Computed values

tetragonal Tl2VI5Br (I4mm), in the unit cell of Cs2VI5Br; DFT (r2SCAN); largest on-site spin moment: 1.261 μB
Ba3Cr2O8 (R-3m), +2.25% biaxial strain in the (10-10) plane; DFT (r2SCAN) (remark: doubtful: the cells may differ in a second way, such as a distortion that only some of them made, so their differences needn't come from the stated change); largest on-site spin moment: 0.752 μB; E_strain: -0.056 meV/atom